{"compound": "monoclinic HfO2", "space_group": "P2_1/c, #14", "system": "pair made of a Ba-for-Hf substitution and a C-for-O substitution (Ba_Hf–C_O), charge +2, on the O site with 3 Hf at 2.04 to 2.14 Å, atom: Hf with 6 O at 2.06 to 2.22 Å and 1 C at 2.39 Å, 2.3 Å from the defect", "method": "r²SCAN", "Bader charge of Hf (ground state) [e]": 2.58, "change in the Bader charge of Hf (from the perfect crystal) [e]": -0.07}